| compound | case | theory | remark | ¹⁷O C_Q [MHz] |
|---|---|---|---|---|
| amorphous InGaZnO_x (In/Ga/Zn molar ratio 3/1/1) | O atom (bonded to 2 In and 2 Ga at 1.93 to 2.30 Å), sample 3, generated by quenching, no defect introduced | r2SCAN with semicore states | such values missed their lab check; a learned potential made the glass | -2.13 |